Computed values

Within HSE06, substitutional Pt (Pt_Si) in diamond cubic elemental silicon (charge +1, spin 1/2, about C3v symmetry, nucleus: Si with 3 Si at 2.35 to 2.38 Å and 1 Pt at 2.36 Å, 3.93 Å from the atom with the most spin, mean of 3 alike) (remark: rough, as it's sensitive to the k-mesh; the isotropic part lacks core polarization) is found to have an isotropic ²⁹Si hyperfine parameter A_iso of -3.74 MHz and a ²⁹Si anisotropic hyperfine parameter b (with A∥ = a + 2b) of -4.33 MHz.